According to transition-state theory on optB88-vdW//r2SCAN+rVV10, the reaction O-H* + Ru(cymene)(chd) → O-Ru(chd)(cymene·H)* (Ru(cymene)(chd) = (1,3-cyclohexadiene)(p-cymene)ruthenium) on β-Si3N4(0001) surface with OH and NH densities of 6.0 and 6.0 nm⁻², respectively (1.50 nm² cell, gas at 10 Pa) (remark: r2SCAN+rVV10 missed its lab check on sticking probabilities; a lower path may exist; the product can fall back, so it assumes a further step that takes 1 s; the saddle may be that of another motion; the slab has a lower form; with estimated vibrations) has a log10(r_net / s⁻¹) per site at 150 °C, competing reactions neglected of -13.5, a log10(r_net / s⁻¹) per site at 250 °C, competing reactions neglected of -14.1, a log10(r_net / s⁻¹) per site at 350 °C, competing reactions neglected of -14.4 and a log10(r_net / s⁻¹) per site at 450 °C, competing reactions neglected of -14.7.